Simulation summary

Task: estimate the DFT-r2SCAN result for ZrO₂ in No. 11.
Answer: calculated E_gap 4.79 eV
Measurements on ZrO2 (phase not stated) find a band gap of 5.8 eV.

Q: What does r2SCAN+rVV10 give for Ho₂S₃O₁₂ in No. 60 (remark: 4f levels left out)?
A: The calculated E_gap is 6.60 eV.

Task: estimate the r2SCAN+rVV10 result for NbSnF₆ in No. 139.
Answer: average volume per atom 15.3 Å^3/atom

Task: estimate the DFT-r2SCAN result for CuTaLaSi in No. 47.
Answer: average volume per atom 20.4 Å^3/atom

Q: What does diffusion Monte Carlo on cohesion (with LDA's fixed nodes) give for MgBeSe₂O₈ in No. 81?
A: The diffusion Monte Carlo cohesive energy is 4.17 eV/atom.

Task: estimate the DFT-r2SCAN result for the (201) surface of Fe4Co3Ni in P4/mmm.
Answer: work function Φ 4.87 eV

Q: What does DFT-r2SCAN give for NaBeNi4Al6O18 in P21/m?
A: The ρ_calc is 4.39 g/cm^3, the formation energy with respect to competing phases is 72 meV per atom and the cohesive energy (E_coh) is 5.47 eV/atom.

Q: What does DFT-r2SCAN give for the (111) Ga₄Fe₂Li surface in No. 123?
A: The surface energy per unit area is 1.32 J/m2.

Q: What does DFT-r2SCAN give for Al₄RhYLaSi₂ in No. 107?
A: The average volume per atom is 19.6 Å^3/atom.

Task: estimate the r2SCAN+U result for FeLiAsO₄ in No. 43.
Answer: calculated E_gap 2.23 eV

Task: estimate the PBEsol+DMFT at 600 K, paramagnetic result for V₅MnN₃ in No. 8 (double counting: following, bands: pbesol, kelvin: 600).
Answer: paramagnetic DMFT band gap 0.0 eV, local magnetic moment at long times in dynamical mean-field theory 1.95 μB and DMFT local moment μ_loc (instantaneous) 2.72 μB

Q: What does r2SCAN+U+rVV10 give for Cs2MgV8Si16O46 in P1 (remark: the magnetic order is undecided)?
A: The largest atom-resolved magnetic moment is 1.68 μB, the magnetic polarization J is 0.00 T, the modulus of the electron spin polarization P(EF) is 0.00 % and the E(lowest non-FM order) − E(FM) is -15 meV per magnetic atom.

Task: estimate the r2SCAN+rVV10 result for ordered Bi₂Te₀.₅S₂.₅ in No. 31.
Answer: ρ_calc 6.99 g/cm^3, formation energy with respect to competing phases 24 meV per atom and cohesive energy (E_coh) 3.21 eV/atom

Task: estimate the DFT-HSE06 result for Mn₂O₅P in No. 15.
Answer: largest atom-resolved magnetic moment 4.24 μB, magnetic polarization J 0.13 T and E(lowest non-FM order) − E(FM) -61 meV per magnetic atom

Task: estimate the PBEsol+DMFT at 600 K with a fixed double counting, paramagnetic result for Sn₇GaV₁₄Nb₁₀H₂ in No. 65 (double counting: fixed, bands: pbesol, kelvin: 600).
Answer: paramagnetic DMFT band gap 0.0 eV, m*/m_DFT from DMFT 1.50, γ per formula unit (DMFT) 178.7 mJ/(mol K²), largest long-lived local moment of the paramagnet along a single axis from dynamical mean-field theory 0.76 μB and maximum DMFT instantaneous local moment √⟨m_z²⟩ 2.10 μB

Task: estimate the DFT-r2SCAN result for Mo₂Nb₃C in No. 129 (nonmagnetic calculation).
Answer: average volume per atom 14.9 Å^3/atom

Q: What does r2SCAN+rVV10 give for the (202̄1) HgI₂ surface in No. 164 (remark: perhaps lowered by a distortion)?
A: The surface energy per unit area is 0.21 J/m2.

Q: What does DFT-r2SCAN give for WGa₂N₄ in No. 156?
A: The average volume per atom is 11.6 Å^3/atom.

Task: estimate the DFT-r2SCAN result for Al2WO5 in P4/mmm.
Answer: magnetic moment per atom 0.00 μ_B/atom

Q: What does DFT-r2SCAN give for Gd4O5 in P-3m1 (remark: the magnetic order is undecided)?
A: The magnetic moment per atom is 0.42 μ_B/atom.

Q: What does DFT-r2SCAN give for KNaNpO3 in C2/m?
A: The calculated min. direct gap is 1.34 eV.

Task: estimate the DFT-r2SCAN result for ScZn2Ga in Cm.
Answer: ρ_calc 6.07 g/cm^3, formation energy with respect to competing phases 21 meV per atom, cohesive energy (E_coh) 2.91 eV/atom and N(EF) 0.19 per eV per atom

Q: What does DFT-r2SCAN give for Pd₃C₂ in No. 162 (remark: the magnetic order is undecided)?
A: The magnetic moment per atom is 0.26 μ_B/atom.

Task: estimate the r2SCAN+U result for Ni2MnF6 in P42/mnm.
Answer: shear modulus μ 38 GPa and Young modulus 102 GPa

Q: What does AFQMC on cohesion (against r2SCAN+rVV10) give for Mg₂SiSe₄ in No. 82?
A: The ΔE_coh (AFQMC − DFT) is -0.09 eV/atom.

Q: What does DFT-r2SCAN give for SnCuTi₂ in No. 194 (remark: the magnetic order is undecided)?
A: The magnetic moment per atom is 0.07 μ_B/atom.

Q: What does DFT-r2SCAN give for U3N5 in P-1?
A: The formation energy per atom is -1.67 eV/atom.

Q: What does DFT-r2SCAN give for YAlB₂O₆ in No. 176?
A: The formation energy per atom is -3.16 eV/atom.

Task: estimate the LDA, by a search for non-collinear orders result for Mn₃B₄ in No. 71.
Answer: total magnetic moment allowing for noncollinear order 2.10 μB per formula unit

Task: estimate the DFT-r2SCAN result for AgCrGe₂ in No. 4.
Answer: magnetic moment per atom 0.00 μ_B/atom

Q: What does DFT-r2SCAN give for ZnPd₇Ni₄ in No. 123?
A: The formation energy per atom is -0.09 eV/atom.

Q: What does DFT-PBEsol give for SnIn₂Au in No. 164?
A: The ρ_calc is 9.20 g/cm^3, the formation energy with respect to competing phases is 24 meV per atom and the N(EF) is 0.36 per eV per atom.